DFT results

MoSe4Te2W2 (P3m1, trigonal) by rev-vdW-DF2 → orientationally averaged effective hole mass (harmonic average) 0.778 m_0
CMgN2 (R-3m, rhombohedral), -1.5% equibiaxial strain in (11-20) by PBEsol → orientationally averaged effective hole mass (harmonic average) 1.159 m_0, energy difference ΔE with respect to the unstrained lattice 4.713 meV per atom, avg. in-plane stress (+ = tension) -4.520 GPa
ordered In0.75Ga0.125Al0.125N (P3m1, trigonal), +2.4% equibiaxial strain in (0001) by rSCAN → orientationally averaged effective hole mass (harmonic average) 0.247 m_0
Rb2AgTlF6 (C2/m), -2% uniaxial strain along [100] by r²SCAN (remark: doubtful) → orientationally averaged effective hole mass (harmonic average) 1.929 m_0
O5Sr2Y2 (P4/mmm, tetragonal), in the Sr2Sc2O5 lattice by PBEsol (remark: doubtful) → orientationally averaged effective hole mass (harmonic average) 1.324 m_0
Ga4NP2As (Pmm2), on the lattice of Al4NP2As by PBEsol → orientationally averaged effective hole mass (harmonic average) 0.166 m_0
C10H8I2N2Pt (C2/c, monoclinic), external pressure of 1.5 GPa by rVV10 (remark: doubtful: the cell may not be fully relaxed) → orientationally averaged effective hole mass (harmonic average) 2.707 m_0
AgTe2Y (I-42d, tetragonal) by r²SCAN (remark: doubtful) → orientationally averaged effective hole mass (harmonic average) 1.366 m_0
CBr3F (Pnma), at 3 GPa by r2SCAN+D3(BJ) (remark: doubtful) → orientationally averaged effective hole mass (harmonic average) 2.334 m_0
C4H12Si (Pnma), at 4 GPa by non-SCC DFTB+LJ (tight binding) (remark: doubtful) → orientationally averaged effective hole mass (harmonic average) 8.823 m_0
C18H16O4S2 (P21/c, monoclinic) by LDA → orientationally averaged effective hole mass (harmonic average) 2.691 m_0
TlGaF6 (R-3), +3% biaxial strain in the (0001) plane by GLLB-SC (remark: doubtful) → orientationally averaged effective hole mass (harmonic average) 1.537 m_0